DFT results

reaction SiH4* + F* -> SiH3* + HF* on silicon-terminated Mo3Si(110) precovered with 17.7 F/nm², 1.35 nm² cell / optB88-vdW//rev-vdW-DF2 (remark: the same calculation in rev-vdW-DF2 missed its lab check on clean surfaces' barriers; the surface itself rearranges; the layer rearranges into a higher form than its reference, and a lower one may exist; only an estimate, as no saddle converged; it binds differently on the clean surface) / TS energy shift, covered minus clean surface, gas-referenced: 3.10 eV
perovskite BaTiO3 with 1 Ba replaced by Ca and 1 Ti by Hf in a supercell of 8 formula units, one quasi-random cell, stress-free, space group R3m, pseudocubic axes a ≤ b ≤ c, single domain at 0 K and fixed strain / r2SCAN+rVV10 with PBEsol's Born charges and ε∞ (remark: this method missed its lab check; the cell is polar, so this may be a frozen ferroelectric's response) / effective dielectric constant along the c axis over a ±1 MV/cm field range: 52.9 / induced polarization at 1 MV/cm in the stiffer direction along the c axis: 3.98 μC/cm² / stored energy density U for a 1 MV/cm field in the less polarizable sense of the c axis: 1.94 J/cm³ / dielectric polarization induced by a c-axis bias of 1 MV/cm of the softer polarity: 5.21 μC/cm² / ESD at 1 MV/cm (along c, softer polarity): 2.80 J/cm³
4H-silicon carbide (space group #186), F_{C}–Ge_{Si} pair, in its lowest form at each charge / r²SCAN (remark: not checked against measurements) / lowest eigenvalue of the elastic dipole tensor in charge state 0 (positive for lattice expansion): -2.6 eV / second-largest principal component of the elastic dipole tensor for charge state 0 (positive if the defect expands the lattice): 15.9 eV / highest principal component of the elastic dipole tensor, P_max (charge state 0, positive for expansion of the host): 23.8 eV
cubic gallium phosphide, P_{Ga} center, net spin 1 μB at charge +1 and 0 μB at charge 0 / HSE06 (remark: one vibration describes it poorly; such values missed their lab check) / effective harmonic phonon energy of the q = +1 potential energy curve in the +1/0 configuration coordinate diagram: 25 meV / HR factor, q = 0, starting at the q = +1 geometry: 14 / effective harmonic phonon energy of the q = 0 potential energy curve in the +1/0 configuration coordinate diagram: 26 meV
β-Si3N4(0001) terminated with 6.0 NH2 and 6.0 NH groups per nm², reaction N-H* + Cu(hfac)2 → N-Cu(hfac)* + Hhfac (first ligand exchange), 1.50 nm² cell / rev-vdW-DF2//r2SCAN+rVV10 (remark: r2SCAN+rVV10 missed its lab check on barriers; the path ends above the lowest product, and the step's own rise may be far lower) / max(E_j − E_i) over all states i and later states j of the reaction path, including the desorbed state: 1.51 eV
Mo_3 on clean hexagonal La2O3(0001), lowest heaped or upright form / r2SCAN+rVV10 / r_min(Mo-Mo) within the cluster: 2.21 Å / d_min(O_surf): 2.13 Å / cluster charge by Bader (QTAIM) partitioning: 0.31 e / cluster net spin magnetic moment from Hirshfeld analysis: 0.2 μB / cluster–support adhesion energy, E_adh (gas-phase cluster fixed in the adsorbed geometry as reference, positive for binding): 3.08 eV
NH2 on H-terminated Ge(111), all top-layer Ge dangling bonds capped by H, coverage 0.80 per nm², intact / RPBE-D3//r2SCAN+rVV10 (remark: not checked against measurements; at best metastable, as a reacted form is lower in r2SCAN+rVV10; a bond of the surface opens) / adsorption energy (negative if bound): -0.72 eV
a-GaZnO (Ga:Zn = 2:1), O atom (bonded to 2 Ga and 1 Zn; 3.93 Å from the defect) at interstitial H (charge -1; as a hydroxyl; nearest metals Ga at 2.2 Å, Ga at 2.2 Å, Zn at 2.4 Å, Ga at 2.9 Å and Ga at 3.1 Å) / r²SCAN (remark: not checked against measurements; a learned potential made the glass; metals trap two of the electrons; without the cell's charged background, about 0.2 eV higher per unit of positive charge; with the core hole its sign may differ) / ΔE_B(O 1s, initial state) with respect to the pristine-film O average: 0.05 eV / change in the atom's initial-state O 1s binding energy on introducing the defect: 0.16 eV
the reaction Ru(chd)(CO)3* → Ru(cyclo[CH2CHCHCHCHCH])(CO)3* + H* on Al-terminated RuAl(100) precovered with 22.3 Ru per nm², 1.61 nm² cell, chd: 1,3-cyclohexadiene / harmonic transition-state theory on r2SCAN+rVV10//rev-vdW-DF2 (remark: the same calculation in rev-vdW-DF2 missed its lab check on clean surfaces' barriers; may include the slab's own magnetism; the program warned about an electronic state; the layer rearranges into a higher form than its reference, and a lower one may exist; the search may have missed a lower arrangement of the layer; may be too fast, as any rise to the separated fragments isn't counted; further bonds break past the saddle) / log10 γ at 300 °C, γ = reaction probability per gas-surface collision: 0.0
InGaZnO4 (IGZO) (space group #10), N_{O}–W_{In} pair, Ga and Zn ordered in rows, charge +1, spin 1/2, on the In site with 6 O at a mean 2.19 Å and the O site with 1 Ga and 3 In at a mean 2.15 Å, about Cs symmetry, nucleus: W with 1 N at 1.80 Å and 5 O at 2.02 to 2.33 Å, part of the defect and with the most spin / HSE06 (remark: transition-metal guests' couplings missed their lab check; sensitive to the k-mesh; much of the isotropic part may be the PAW potential's error; the PAW potential made test molecules' isotropic parts too large; rough, as it's sensitive to the k-mesh; the orbital term is left out, and may be large; the isotropic part lacks core polarization; in a test radical the isotropic part was over 25% off the all-electron value) / A_iso(¹⁸³W): -90.5 MHz
IrSi (iridium monosilicide) (space group #62), Mn solute, rich limits set by the pure elements or spontaneous vacancies, ignoring other compounds / PBEsol on r2SCAN geometries (remark: the same calculation in r2SCAN missed its lab check) / Q (V_Ir mechanism, equilibrium, Ir-rich, from the most stable site): 4.59 eV / Q (V_Ir mechanism, equilibrium, Si-rich, from the most stable site): 3.13 eV
rutile SnO2 (space group P42/mnm), Cr on Sn's site, charge +2, spin 1, about C2v symmetry, nucleus: Sn with 6 O at 2.02 to 2.24 Å, 3.58 Å from the atom with the most spin, mean of 2 alike / r2SCAN on HSE06 geometries / net unpaired spin inside the atomic Voronoi polyhedron: 0.001 electrons
monoclinic hafnium oxide, substitutional vanadium on the Hf site, charge -2, spin 3/2, about C1 symmetry, nucleus: O with 3 Hf at 2.09 to 2.21 Å and 1 V at 2.28 Å, 2.28 Å from the atom with the most spin / PBEsol on HSE06 geometries / ¹⁷O Fermi contact term: -1.73 MHz / anisotropic ¹⁷O hyperfine coupling constant b (A∥ = a + 2b): 0.70 MHz / oxygen-17 quadrupole coupling constant (QCC): 0.41 MHz / net unpaired spin inside the atomic Voronoi polyhedron: 0.037 electrons
CH3-functionalized amorphous SiO2 (4.1 Si-CH3 per nm²), one impact of a neutral 5 eV H atom, incident along the normal, aimed at a point 0.1 Å from the highest Si atom, on a line that passes 1.28 Å from H 1.7 Å above the top and 1.40 Å from C 0.8 Å above the top, slab at 0 K, at the moment of the greatest force on the projectile / r2SCAN molecular dynamics (remark: one trajectory, not a mean; a learned potential made the glass) / net force on the projectile: 14.1 eV/Å / d(projectile–nearest Si): 1.17 Å / depth of the incident particle beneath the highest host atom (negative when above): -0.66 Å / E_kin,proj: 0.79 eV
the reaction HCOOH* → CHOH* + O* on Rh(111) precovered with 1.9 (Cp) per nm², 1.57 nm² cell / harmonic transition-state theory on RPBE//rev-vdW-DF2 (remark: any barrier to entering the layer is left out) / log10 of the unblocked reaction probability per gas-surface encounter at 300 °C (no blocking by the layer): -15.5
bixbyite indium oxide, Mg_{In}–Zr_{In} pair, charge 0, on the In site with 6 O at 2.18 Å and the In site with 6 O at 2.13 to 2.23 Å / r²SCAN / O Bader charge (mean of 2 atoms, 3.5 Å from defect centre): -1.33 e / O Bader charge (one atom, 3.7 Å from the defect center): -1.33 e / In Bader charge (mean of 2 atoms, 4.3 Å from defect centre): 1.92 e / In Bader charge (one atom, 4.9 Å from the defect center): 1.93 e